formula & system & theory & remark & result \\
\hline
Si on Mo at the coincident-site interface of tetragonal MoSi2 (110) and β Si3N4 (0001) & Mo-site antisite (most open site), one antisite atom every 0.53 nm², 3:1 lattice match of surface cells, rotated 29.9°, Si3N4 under 3.1% and 2.8% strain & r²SCAN & not checked against measurements; an idealized interface, with no sites tried inside the Si3N4; the two sides sheared, so it depends on the coverage & impurity segregation energy with respect to a substitutional lattice site in bulk MoSi2 (negative if bound) -4.25 eV \\
Cl on the Mo site at the tetragonal MoSi2(110)/O-terminated α-quartz SiO2(0001) coincidence interface & 1.59 nm² of interface per solute atom, surface cell ratio 9:7, relative rotation 19°, residual SiO2 strain 4.4% / 4% & RPBE & not checked against measurements; an idealized interface, with no sites tried inside the SiO2; the partner has distorted; a lower, rearranged form isn't counted; the solute relaxes over 1 Å off that site & segregation energy at the most stable site, relative to a substitutional site in bulk MoSi2 (negative = favorable segregation) -6.82 eV \\
Mn_Si substitutional defect at the (114) symmetric [1-10]-tilt grain boundary in C11b MoSi2 & Si-site substitution at the loosest site, GB area per solute 0.81 nm² & r²SCAN & not checked against measurements & impurity segregation energy with respect to a substitutional lattice site in bulk MoSi2 (negative if bound) -0.86 eV \\
Si substituting for Mo at the coincidence interface of tetragonal MoSi2(110) with Ti-terminated TiN(111) & 0.71 nm² per antisite atom, 4:9 surface unit cells, rotation angle 0.1°, misfit strains of 0.9% and 0.6% taken up by TiN & GGA-PBEsol & not checked against measurements; an idealized interface, with no sites tried inside the TiN & segregation energy at the most stable site, relative to a substitutional site in bulk MoSi2 (negative = favorable segregation) -3.46 eV \\
Cl substituting for Si at the tetragonal MoSi2(110)/N-terminated WC-type TaN(0001) coincidence interface & solute on an Si site, 1.4 Å from the interface, 0.71 nm²/solute, 4:9 matched surface cells, rotated 0.1°, TaN strained by 2.8%/2.5% & r²SCAN & not checked against measurements; an idealized interface, with no sites tried inside the TaN & impurity segregation energy with respect to a substitutional lattice site in bulk MoSi2 (negative if bound) -2.76 eV \\
aluminum substituted on an Si site at the coincidence interface of tetragonal MoSi2(110) with Si-terminated 3C-polytype SiC(111) & 0.71 nm² of interface per solute atom, surface cell ratio 4:9, relative rotation 0.1°, residual SiC strain -2% / -2.3% & RPBE & not checked against measurements; an idealized interface, with no sites tried inside the SiC & segregation energy at the most stable site, relative to a substitutional site in bulk MoSi2 (negative = favorable segregation) -0.05 eV \\
Sb-on-Si substitution at the tetragonal-MoSi2(110)/Ti(0001) coincidence interface & substitutional solute, most open Si site, 0.71 nm² of interface per solute atom, 4:9 commensurate surface cells, in-plane rotation 0.1°, titanium strained 2.8% and 2.5% & r²SCAN & not checked against measurements; an idealized interface, with no sites tried inside the Ti; a lower structure may exist; a lower, rearranged form isn't counted & impurity segregation energy with respect to a substitutional lattice site in bulk MoSi2 (negative if bound) -0.94 eV \\
Sb substituting for Si at the coincidence interface of tetragonal MoSi2(110) with bilayer graphene & solute density one per 0.71 nm², 4:13 coincidence cell, 13.9° rotation, graphene strained by 2.1% and 1.8% & RPBE+D4 & not checked against measurements; an idealized interface, with no sites tried inside the graphene & segregation energy at the most stable site, relative to a substitutional site in bulk MoSi2 (negative = favorable segregation) -1.70 eV \\